{"formula": "KNbO₃/K₀.₅Na₀.₅SbO₃ heterojunction, coherently strained to (001)-oriented K₀.₅Na₀.₅SbO₃", "xc": "a dielectric-dependent hybrid + SOC", "remark": "this method failed a lab check: barrier for electrons", "electron barrier from the first layer into the second [eV]": -0.992}
{"formula": "K₀.₅Na₀.₅TaO₃/PbSnO₃ heterojunction, coherently strained to (001)-oriented Ba₀.₅Pb₀.₅TiO₃", "xc": "a dielectric-dependent hybrid + SOC", "remark": "this method failed a lab check: barrier for electrons", "electron barrier from the first layer into the second [eV]": -0.0903}